First-principles data

We ran PBEsol ΔSCF on r²SCAN+rVV10 geometries on a surface Hf atom (bonded to 6 O, and to Cl of the adsorbate; 1.1 Å below the adsorbate-free surface's top heavy atom) beside the adsorbed product of the step O-H* + O-HfCl3* → (O)2HfCl2* + HCl (earlier: HfCl4 binds at O-H and loses Cl as HCl) on hydroxylated monoclinic HfO2(001), with 7.6 bridging OH per nm² (coverage 0.95 per nm²) (remark: its lab check passed, but had no case like this; its calibration, in a metal, may not carry over; the product may have lower forms; less sure for a transition metal in a compound) and found that its Hf 4f7/2 core ionization energy (relative to the vacuum level of the surface with no adsorbate, calibrated using one experimental peak) is 21.42 eV.